Calculated properties

Within r2SCAN+rVV10 shifted to the HSE06 gap, KAg₃TiS₄ (P4̄3m) is found to have a long-wavelength refractive index of 2.26, a high-frequency dielectric constant of 5.10, a RI at 589 nm of 2.41, an energy at which direct absorption first reaches 1 per micrometre of 3.05 eV, a calculated absorption onset relative to the band gap of 0.56 eV and an energy at which direct absorption first reaches 10 per micrometre of 3.35 eV.
La2PdAuZn4 (Amm2) was studied in r2SCAN, where its principal component of the electric field gradient at the palladium site equals 16.1 ×10²¹ V/m², its EFG asymmetry parameter η at the Pd site equals 0.07, its absolute value of the nuclear quadrupole coupling constant of palladium equals 256 MHz and its highest nuclear quadrupole resonance frequency of palladium equals 76.8 MHz.